Simulation summary

crystal	symmetry	case	theory	holes' deformation potential [eV]
Cu2NaAsSe4	I-42m, no. 121	temperature: 600, bands: hse06, carriers: holes, doping: 19	strained cells' levels (r2SCAN, without spin-orbit coupling)	1.8
ScTeS	P-1, no. 2	temperature: 600, bands: hse06, carriers: holes, doping: 19	strained cells' levels (r2SCAN, without spin-orbit coupling)	4.1
SnAlAuTe4	I-4, no. 82	temperature: 600, bands: hse06, carriers: holes, doping: 19	strained cells' levels (r2SCAN, without spin-orbit coupling)	1.4
aluminum monotelluride	P6_3/mmc, no. 194	temperature: 600, bands: hse06, carriers: holes, doping: 19	strained cells' levels (r2SCAN, without spin-orbit coupling)	3.9
ScAlCO	R-3m	temperature: 300, bands: hse06, carriers: holes, doping: 19	strained cells' levels (r2SCAN, without spin-orbit coupling)	4.9
YCuTe2	P3m1	temperature: 900, bands: hse06, carriers: holes, doping: 19	strained cells' levels (r2SCAN, without spin-orbit coupling)	1.7
BiScTe3	C2/c	temperature: 600, bands: hse06, carriers: holes, doping: 19	strained cells' levels (r2SCAN, without spin-orbit coupling)	1.3
AuSbTe	C2/c	temperature: 600, bands: hse06, carriers: holes, doping: 19	strained cells' levels (r2SCAN, without spin-orbit coupling)	2.7
ScAgSe2	P-3m1, no. 164	-	strained cells' levels (r2SCAN, without spin-orbit coupling)	2.1
ZrSnTe3	Pnma	-	strained cells' levels (r2SCAN, without spin-orbit coupling)	1.3
HgAg2GeS4	I-42m, no. 121	temperature: 900, bands: hse06, carriers: holes, doping: 19	strained cells' levels (r2SCAN, without spin-orbit coupling)	2.8
rucklidgeite (Bi2PbTe4)	-	temperature: 600, bands: hse06, carriers: holes, doping: 19	strained cells' levels (r2SCAN, without spin-orbit coupling)	4.3
Pb2PoTe	R-3m, no. 166	temperature: 300, bands: hse06, carriers: holes, doping: 19	strained cells' levels (r2SCAN, without spin-orbit coupling)	2.9
stannite HgCu2SiTe4	-	-	strained cells' levels (r2SCAN, without spin-orbit coupling)	2.5
SnMgAg2Se4	Pc, no. 7	temperature: 300, bands: hse06, carriers: holes, doping: 19	strained cells' levels (r2SCAN, without spin-orbit coupling)	1.8
SnBi2Te4	R-3m, no. 166	temperature: 600, bands: hse06, carriers: holes, doping: 19	strained cells' levels (r2SCAN, without spin-orbit coupling)	6.5
AlHg2AgTe4	I-42m, no. 121	temperature: 300, bands: hse06, carriers: holes, doping: 19	strained cells' levels (r2SCAN, without spin-orbit coupling)	2.4
rubidium auride	Fm-3m, no. 225	temperature: 300, bands: hse06, carriers: holes, doping: 19	strained cells' levels (r2SCAN, without spin-orbit coupling)	0.5
SrCdO2	R-3m	temperature: 600, bands: hse06, carriers: holes, doping: 21	strained cells' levels (r2SCAN, without spin-orbit coupling)	0.9
CdYSbTe	P3m1, no. 156	temperature: 900, bands: hse06, carriers: holes, doping: 19	strained cells' levels (r2SCAN, without spin-orbit coupling)	2.4
Cu2SiTe3	Pnma, no. 62	temperature: 900, bands: hse06, carriers: holes, doping: 19	strained cells' levels (r2SCAN, without spin-orbit coupling)	2.5
BiPbTe4	P-3m1, no. 164	temperature: 600, bands: hse06, carriers: holes, doping: 19	strained cells' levels (r2SCAN, without spin-orbit coupling)	3.9
SnIn4ZnRu2	P4_2/m, no. 84	temperature: 600, bands: hse06, carriers: holes, doping: 19	strained cells' levels (r2SCAN, without spin-orbit coupling)	1.0
AgCuAsP3	P2_1/c, no. 14	-	strained cells' levels (r2SCAN, without spin-orbit coupling)	1.7